Q: What does revPBE give for tetragonal TaSi2 (tantalum disilicide) (I4/mmm, no. 139)?
A: The D(E) averaged from about 0.2 eV below to about 0.2 eV above EF is 0.274 states/eV per atom and the ⟨vF⟩ is 7.684 10⁵ m/s.

Task: estimate the DFT (LDA) result for the (110) surface plane of CsCl-type LiAg (Pm-3m, no. 221) (11.2 Å thick layer) (remark: doubtful).
Answer: D(E) averaged from about 0.2 eV below to about 0.2 eV above EF 0.311 states/eV per atom

Task: estimate the DFT (LDA) result for the (0001) surface of CoNi3 (P63/mmc) (4.0 Å film).
Answer: D(E) averaged from about 0.2 eV below to about 0.2 eV above EF 1.584 states/eV per atom, spin polarization around the Fermi energy -77.07 % and maximum local spin moment 1.716 Bohr magnetons

Task: estimate the PW91 result for the (010) surface plane of orthorhombic In2Ga (Fmmm, no. 69) (11.9 Å thick layer) (remark: doubtful).
Answer: D(E) averaged from about 0.2 eV below to about 0.2 eV above EF 0.482 states/eV per atom

Q: What does DFT-PBE give for a (001) film of NiSi (about 11 Å thick, with Co for the outermost Ni)?
A: The D(E) averaged from about 0.2 eV below to about 0.2 eV above EF is 0.364 states/eV per atom.

Q: What does DFT-PBEsol give for the (11-20) surface of ScAuGe (P63mc) (6.5 Å film)?
A: The D(E) averaged from about 0.2 eV below to about 0.2 eV above EF is 0.527 states/eV per atom.

Q: What does RPBE give for the (110) surface plane of B2 AlRu (Pm-3m, no. 221) (4.2 Å thick layer)?
A: The D(E) averaged from about 0.2 eV below to about 0.2 eV above EF is 1.525 states/eV per atom.

Q: What does DFT (r2SCAN) give for the (110) surface plane of tetragonal Pt2CdZn (P4/mmm, no. 123) (6.1 Å thick layer)?
A: The D(E) averaged from about 0.2 eV below to about 0.2 eV above EF is 0.281 states/eV per atom.

Q: What does DFT-PBE give for the (001) surface plane of orthorhombic WMo2 (Fmmm, no. 69) (6.7 Å thick layer)?
A: The D(E) averaged from about 0.2 eV below to about 0.2 eV above EF is 0.987 states/eV per atom.

Q: What does DFT-PBEsol give for the (100) surface plane of orthorhombic TiNbSi2 (Immm, no. 71) (3.6 Å thick layer)?
A: The D(E) averaged from about 0.2 eV below to about 0.2 eV above EF is 1.135 states/eV per atom.

Q: What does vdW-DF-cx give for rhombohedral In2Te3 (indium sesquitelluride) (R-3m, no. 166)?
A: The D(E) averaged from about 0.2 eV below to about 0.2 eV above EF is 0.277 states/eV per atom.

Q: What does DFT-PBE give for a (010)-cut slab of CaSb2 (calcium diantimonide) (t ≈ 9 Å, outermost Ca atoms replaced with La) (remark: doubtful)?
A: The D(E) averaged from about 0.2 eV below to about 0.2 eV above EF is 0.438 states/eV per atom.

Q: What does revPBE give for a sheet of MoReS3Se (Pm) (2 layers)?
A: The D(E) averaged from about 0.2 eV below to about 0.2 eV above EF is 0.477 states/eV per atom.

Q: What does DFT (r2SCAN) give for the (100) surface plane of monoclinic Ba2Ni5Ge4 (C2/m, no. 12) (10.8 Å thick layer) (remark: doubtful)?
A: The D(E) averaged from about 0.2 eV below to about 0.2 eV above EF is 0.471 states/eV per atom.

Task: estimate the DFT-PBEsol result for the (11-20) surface plane of trigonal Ge3C (P3m1, no. 156) (3.6 Å thick layer).
Answer: D(E) averaged from about 0.2 eV below to about 0.2 eV above EF 0.169 states/eV per atom

Task: estimate the PBE+D3(BJ) result for a (101)-cut slab of CuO (copper monoxide) (around 8 Å in thickness).
Answer: D(E) averaged from about 0.2 eV below to about 0.2 eV above EF 0.691 states/eV per atom